DFT results

## hexagonal MoReS8W2 [P-6m2], +2% biaxial strain in the (0001) plane, other dimensions held
GFN1-xTB (tight binding) results
DOS near EF (about ±0.4 eV): 0.220 states/eV per atom

## monoclinic CGeSi2 [Cm]
PBE+D3(BJ) results
DOS near EF (about ±0.4 eV): 0.156 states/eV per atom

## monoclinic S8SnTi2W [C2/m]
PBEsol results
DOS near EF (about ±0.4 eV): 0.386 states/eV per atom

## trigonal Mo4N6WZr [P3m1], +3% uniaxial strain along [1-100]
r²SCAN results
DOS near EF (about ±0.4 eV): 0.420 states/eV per atom
total energy per atom referenced to zero strain: 12.32 meV per atom
applied uniaxial stress (σ > 0 for tension): 12.88 GPa

## C14 Mn2Ta, -1% biaxial strain in the (10-10) plane
PBEsol results
DOS near EF (about ±0.4 eV): 1.411 states/eV per atom
total energy per atom referenced to zero strain: 2.926 meV per atom
mean in-plane stress σ∥ (positive = tensile): -3.931 GPa

## orthorhombic MoReS8Sn2 [Pmm2], +1% uniaxial strain along [001], other dimensions held
rev-vdW-DF2 results
DOS near EF (about ±0.4 eV): 0.349 states/eV per atom
total energy per atom referenced to zero strain: 0.731 meV per atom
applied uniaxial stress (σ > 0 for tension): 1.209 GPa

## orthorhombic AuIn3Ni2 [Cccm]
LDA results
DOS near EF (about ±0.4 eV): 0.448 states/eV per atom

## rhombohedral HfNb3O8 [R-3m]
PBEsol results
DOS near EF (about ±0.4 eV): 0.559 states/eV per atom

## CrN [I4/mmm]
LDA results
remark: doubtful
DOS near EF (about ±0.4 eV): 0.784 states/eV per atom

## tetragonal C4N2Ta3Ti3 [P4mm], +3.6% shear strain between [110] and [001]
r²SCAN results
DOS near EF (about ±0.4 eV): 0.343 states/eV per atom

## orthorhombic S8Ti2VW [Cmm2], +2.4% biaxial strain in the (001) plane
LDA results
DOS near EF (about ±0.4 eV): 0.616 states/eV per atom
total energy per atom referenced to zero strain: 13.79 meV per atom
mean in-plane stress σ∥ (positive = tensile): 4.968 GPa

## Hf4ZrS10 [C2/m]
PBEsol results
DOS near EF (about ±0.4 eV): 0.225 states/eV per atom

## tetragonal HfN2V [P4/mmm], no spin
LAK results
DOS near EF (about ±0.4 eV): 0.747 states/eV per atom
energy relative to the solution obtained from ferromagnetic initial spins: 639.3 meV per V atom

## trigonal C5GeSi6 [P3m1]
LDA results
DOS near EF (about ±0.4 eV): 0.152 states/eV per atom

## monoclinic CdCoTe2 [Cm], on the lattice of CdMnTe2
PBEsol results
DOS near EF (about ±0.4 eV): 0.765 states/eV per atom
maximum local spin moment: 2.014 μ_B

## hexagonal Nb3Si3W2 [P6_3/mcm], on the lattice of Zr3W2Si3
PBE results
DOS near EF (about ±0.4 eV): 0.779 states/eV per atom